{"compound": "Hf4ZrS10", "space_group": "C2/m", "system": "+4.5% shear strain between [010] and [001]", "method": "DFT (LDA)", "remark": "doubtful", "CBM effective mass [m0]": 0.51}
{"compound": "MnPtNiAl", "space_group": "F-43m", "system": "at 4 GPa", "method": "WC", "total magnetic moment per atom [μB per atom]": 1.03}
{"compound": "HfTi2S6", "space_group": "C2/m", "system": "on the lattice of HfZr2S6", "method": "HSE06+D3(BJ)", "calculated Eg^dir [eV]": 1.294}
{"compound": "C5H5NO3", "space_group": "P-1", "method": "optPBE-vdW", "remark": "doubtful", "CBM effective mass [m0]": 3.38}
{"compound": "AlB6As7", "space_group": "R3", "method": "SOGGA", "formation energy [eV/atom]": 0.03}
{"compound": "C10H24Cu2N4O8", "space_group": "P-1", "system": "at 0.5 GPa", "method": "HISS", "remark": "not the ground state", "calculated VBM–CBM gap [eV]": 4.36}
{"compound": "In2GaAlO4", "space_group": "I-4", "method": "DFT-HSE06", "calculated VBM–CBM gap [eV]": 2.26}
{"compound": "CoAu7", "space_group": "Fm-3m", "method": "DFT-PBEsol", "remark": "not the ground state; doubtful", "total magnetic moment per atom [μB per atom]": 0.21}
{"compound": "Ti2NbAl9", "space_group": "C2/m", "system": "+3% biaxial strain in the (001) plane", "method": "DFT (LDA)", "N(E) within ~0.4 eV of EF [states/eV per atom]": 0.362}
{"compound": "Hf4TiMo", "space_group": "Amm2", "system": "at 8 GPa", "method": "DFT-HSE06", "calculated VBM–CBM gap [eV]": 0.00}
{"compound": "cubic CoGe", "system": "+1.5% biaxial strain in the (111) plane", "method": "PET-OMat-S (machine-learned potential)", "V/N [Å³/atom]": 12.7}
{"compound": "CoPtCu6", "space_group": "P-6m2", "method": "DFT-r2SCAN", "formation energy [eV/atom]": 0.03}
{"compound": "InF", "space_group": "Fm-3m", "method": "SCAN", "harmonic mean of the directional hole effective masses [m0]": 0.272}
{"compound": "Ge2SnTe4", "space_group": "C2/m", "system": "-2.4% biaxial strain in the (001) plane, other dimensions held", "method": "PET-MAD-S 1.6 (machine-learned potential)", "E_strained − E_unstrained [meV per atom]": 8.620, "half-trace of the in-plane stress tensor (compression negative) [GPa]": -2.002}
{"compound": "Sn3Pb2Si3", "space_group": "P3m1", "system": "at 4 GPa", "method": "AM05", "V/N [Å³/atom]": 28.1}
{"compound": "Ga3In2SbN3As3", "space_group": "P31m", "method": "MACE-MPA-0 (machine-learned potential)", "minimum optical phonon frequency ω_min at the Γ point (imaginary modes negative) [cm⁻¹]": -116.2}
{"compound": "Cd3Be3SSe5", "space_group": "Cm", "method": "MACE-MPA-0 (machine-learned potential)", "formation energy [eV/atom]": -0.65}
{"compound": "VCr5", "space_group": "Cmmm", "method": "DFT-r2SCAN", "remark": "doubtful: it includes the strain energy of another functional's geometry", "formation energy [eV/atom]": 0.18}
{"compound": "Mn2B3", "space_group": "Cmcm", "system": "spins ferromagnetic", "method": "DFT-PBEsol", "aggregate compressional wave velocity VP [km s⁻¹]": 9.247, "vt (polycrystal) [km s⁻¹]": 5.460, "elastic Debye temperature θD [K]": 916.5}
{"compound": "Cu2HgSiSTe3", "space_group": "Cm", "method": "DFT-PBEsol", "formation energy [eV/atom]": -0.15}
{"compound": "PtNi2Ga", "space_group": "I-4m2", "method": "MS1", "remark": "doubtful: it includes the strain energy of another functional's geometry", "formation energy [eV/atom]": -0.38}
{"compound": "α-PbO", "space_group": "P4/nmm", "system": "+2.25% shear strain between [100] and [001]", "method": "TASK", "CBM effective mass [m0]": 0.36}
{"compound": "Hf2MnNi2", "space_group": "Immm", "method": "MACE-MPA-0 (machine-learned potential)", "modulus of rigidity (Hill average) [GPa]": 42.89, "VRH Young's modulus [GPa]": 116.4, "Poisson's ratio νH in the Hill approximation": 0.357, "aggregate compressional wave velocity VP [km s⁻¹]": 4.140, "vt (polycrystal) [km s⁻¹]": 1.954, "elastic Debye temperature θD [K]": 261.7}
{"compound": "CoIr3Ge2", "space_group": "P-6m2", "system": "on the lattice of PtIr3Ge2", "method": "DFT-r2SCAN", "avg. NN distance rNN [Å]": 2.533, "⟨d⟩ from the Co site to its 3 NNs [Å]": 2.455}